Calculated properties

| crystal | space group | case | method | remark | result |
|---|---|---|---|---|---|
| lithium molybdenum oxide LiMoO2 | P-1, #2 | temperature: 300 | GGA-PBEsol | - | lattice thermal conductivity in its best direction at 300 K by the Boltzmann equation in PBEsol 6.99 W/(m K); mean lattice thermal conductivity with one isotope of each element at 300 K by the Boltzmann equation in PBEsol 5.35 W/(m K); share of the heat-carrying phonons' scattering that is by four-phonon collisions at 300 K by the Boltzmann equation in PBEsol 23.3 %; free path beyond which half of the heat is carried at 300 K by the Boltzmann equation in PBEsol 20.6 nm; lattice thermal conductivity along a at 300 K by the Boltzmann equation in PBEsol 6.97 W/(m K); lattice thermal conductivity along b at 300 K by the Boltzmann equation in PBEsol 6.03 W/(m K) |
| Sc3C2O | P-3m1, #164 | - | r²SCAN | - | theoretical band gap 0.00 eV |
| dilithium metasilicate | Cmc21, #36 | (100) surface | r²SCAN | - | ionization potential 6.18 eV |
| titanium tin oxide TiSn5O12 | Pc, #7 | start: r²SCAN, carriers: electrons | G₀W₀@r²SCAN, with spin-orbit coupling where it matters, at 300 K | - | density-of-states mass of the electrons by G0W0 0.43 mₑ |
| osmium antimonide OsSb3 | Im-3, #204 | - | GGA-PBEsol | - | logarithmic mean energy of the phonons that couple, with spin-orbit coupling 11.0 meV; London penetration depth without defects, with spin-orbit coupling 165 nm; coherence length without defects, with spin-orbit coupling 15 nm; spread of the superconducting gap over the Fermi surface, with spin-orbit coupling 15 %; product of λ and the phonons' mean square energy, with spin-orbit coupling 165 meV² |
| Si3B4O12 | P1, #1 | - | HSE | - | theoretical least direct gap 8.01 eV |
| calcium rhodium aluminum arsenide CaRhAl4As2 | R-3m, #166 | - | r²SCAN | - | shear modulus 53.7 GPa; Young's modulus 132 GPa |
| Sb4TeSe5 | P21/m | (100) surface | r²SCAN+rVV10 | - | surface energy 0.22 J/m² |
| Sc4Ga4Ti7GeNb4Sb4O48 | Cm, #8 | gap: HSE06, wavelength: 193, period: 100, width: 30, height: 150 | an index that was given by hand | a lower bound, with an index that was given by hand | wire-grid extinction ratio at 193 nm 64.4 dB |
| TiKOF3 | Ama2, #40 | - | r²SCANh | - | theoretical band gap 5.30 eV |
| TiSi5O12 | C2 | - | r²SCAN | - | bulk modulus 31 GPa |
| TiNbTe4 | P2/m | - | r²SCAN+D4 | - | net magnetic moment 0.00 μB per atom |
| Be3SiAs2Te2 | I-42d, #122 | - | r²SCAN+rVV10 | - | volume 20.5 Å³ per atom |
| K2Hf3O8 | P21/m, #11 | - | r²SCAN0 | - | volume 17.0 Å³ per atom |
| Mg3Cs4Br4Cl6 | Cmce, #64 | - | PBE0 | - | formation energy -2.01 eV per atom |
| Co2Be9B | R3m | - | r²SCAN | - | net magnetic moment 0.00 μB per atom |